Simulation summary

1. (2×2) oxygen-covered Ru(0001) surface (¼ ML in threefold hcp sites), reaction Hf(NMe2)4 → C8H23HfN4* + H* (by C-H scission, on the surface's metal atoms; Hf(NMe2)4 = tetrakis(dimethylamido)hafnium) at a full inhibitor layer of (dimethylamino)trimethylsilane (bound by SiMe3(NMe2) → SiC3H9* + C2H6N*; 1.1 per nm²), less one molecule per cell,, 1.76 nm² cell: r²SCAN+rVV10 (remark: not checked against measurements) energy of the transition state with respect to the separated reactants -2.23 eV, energy barrier with respect to the adsorbed state 0.73 eV, ΔETS = ETS(with inhibitor) − ETS(without inhibitor), best site on each surface 0.30 eV, ΔE, separated reactants → adsorbed products -3.10 eV
2. clean Co(0001) surface, reaction C2H5O* + H2O → EtOH + OH* at a full inhibitor layer of ethanol (bound by EtOH → C2H5O* + ½ H2; 5.4 per nm²), 1.47 nm² cell: optB88-vdW//r²SCAN+rVV10 (remark: r2SCAN+rVV10 missed its lab check on layers' densities and losses; the top comes before the co-reactant splits) energy of the transition state with respect to the separated reactants 0.21 eV
3. bare Ir(111), reaction MoO2Cl2 → MoO2Cl* + Cl* at a full inhibitor layer of aniline (bound by aniline → aniline*; 1.3 per nm²), less one molecule per cell,, 1.59 nm² cell: rev-vdW-DF2//r²SCAN+rVV10 (remark: not checked against measurements; an unconfirmed saddle) energy of the transition state with respect to the separated reactants -1.61 eV, energy barrier with respect to the adsorbed state 0.48 eV, ΔETS = ETS(with inhibitor) − ETS(without inhibitor), best site on each surface 0.22 eV
4. bare W(110), reaction [C6H6N]* + HfCp2Cl2 → Cl* + [C6H6N]Hf(C5H5)2Cl* (HfCp2Cl2 = dichlorobis(cyclopentadienyl)hafnium) at a full inhibitor layer of aniline (bound by aniline → C6H6N* + ½ H2; 2.7 per nm²), 1.48 nm² cell: r²SCAN+rVV10 (remark: not checked against measurements; an unconfirmed saddle) energy of the transition state with respect to the separated reactants 0.41 eV, energy barrier with respect to the adsorbed state 1.33 eV
5. methyl-terminated amorphous SiO2 with residual OH (2.8 Si-CH3 and 1.4 OH per nm²), a model of SiOCH, reaction O-H* + Ru(acac)2(CO)2 → O-Ru(acac)(CO)2* + Hacac (Ru(acac)2(CO)2 = bis(acetylacetonato)dicarbonylruthenium) at a full inhibitor layer of acetic acid (bound by AcOH + OH* → C2H3O2* + H2O; 0.7 per nm²), 1.45 nm² cell: rev-vdW-DF2//r²SCAN+rVV10 (remark: not checked against measurements; from a constrained structure, not a true saddle; one patch of a glass that a learned potential made; the slab may have a lower form; the top may be a constrained point on the way into the layer) energy of the transition state with respect to the separated reactants 1.14 eV, ΔETS = ETS(with inhibitor) − ETS(without inhibitor), best site on each surface 0.76 eV
6. non-crystalline HfO2 with 6.7 surface OH groups per square nanometer, reaction O-H* + HfCp(NMe2)3 → O-Hf(C5H5)(NMe2)2* + HNMe2 (HfCp(NMe2)3 = (cyclopentadienyl)tris(dimethylamido)hafnium) at a full inhibitor layer of 1-hexyne (bound by BuCCH + OH* → C6H9* + H2O; 5.0 per nm²), 1.19 nm² cell: rev-vdW-DF2//r²SCAN+rVV10 (remark: not checked against measurements; from a constrained structure, not a true saddle; one patch of a glass that a learned potential made) energy of the transition state with respect to the separated reactants 7.37 eV, energy barrier with respect to the adsorbed state 8.12 eV, ΔETS = ETS(with inhibitor) − ETS(without inhibitor), best site on each surface 8.77 eV
7. H/Ge(100)-(2×1) at one H per dimer atom, reaction MoOCl4 → MoOCl3* + Cl*, 1.28 nm² cell: optB88-vdW//r²SCAN+rVV10 (remark: r2SCAN+rVV10 missed its lab check on barriers; the saddle may be that of another motion) energy of the transition state with respect to the separated reactants -0.27 eV
8. (2×1)-O/Mo(110) with 1/2 ML of O at 3-fold sites, reaction [C4H9S]* + MoCl5 → Cl* + [C4H9S]MoCl4* at a full inhibitor layer of butanethiol (bound by BuSH → C4H9S* + ½ H2; 5.0 per nm²), less one molecule per cell,, 1.82 nm² cell: rev-vdW-DF2//r²SCAN+rVV10 (remark: not checked against measurements; the reference layer relaxed to a lower form; the top may be a constrained point on the way into the layer) energy of the transition state with respect to the separated reactants -0.95 eV